We ran r2SCAN ΔSCF on r2SCAN+rVV10 geometries on a Cl atom (in Cl4Si2; bonded to Si, and to Ru of the surface; Cl-Si 2.21 Å, Cl-surface Ru 2.53 Å) of reacted Si2Cl6 (split into Cl4Si2 (on O and Ru) and 2 × Cl (on Ru)) on Ru(0001) with one hcp-bound O atom per four top-layer Ru atoms (2×2 periodicity) (coverage 0.99 per nm²) (remark: not checked against measurements; other products may be lower) and found that its Cl 2p3/2 BE shift (after adding the work function of the surface without adsorbates, reference: Cl attached to Si in Si$_2$Cl$_6$ vapor) is -2.40 eV, its initial-state contribution to the Cl 2p3/2 core-level shift relative to Cl bonded to Si in gas-phase Si$_2$Cl$_6$, with the work function of the adsorbate-free surface added is 0.32 eV and its electronic relaxation part of the work-function-corrected chlorine 2p3/2 XPS shift vs. Cl attached to Si in Si$_2$Cl$_6$ vapour (Φ of the adsorbate-free surface added) is -2.72 eV.

We ran r2SCAN ΔSCF on r2SCAN+rVV10 geometries on a Cl atom (bonded to Hf) of intact adsorbed HfCl4 on bare alpha-Al$_2$O$_3$ (0001) (coverage 0.73 per nm²) (remark: not checked against measurements; at best metastable, as a reacted form is lower) and found that its Cl 2p3/2 core-electron binding energy shift (ΔCEBE) relative to Cl bound to Hf in an isolated HfCl$_4$ molecule is -2.81 eV, its initial-state contribution to the chlorine 2p3/2 chemical shift from chlorine bonded to hafnium in HfCl$_4$ vapour is -1.74 eV and its final-state term of ΔBE(Cl 2p3/2) vs. gas-phase HfCl$_4$ (reference Cl bonded to Hf) is -1.07 eV.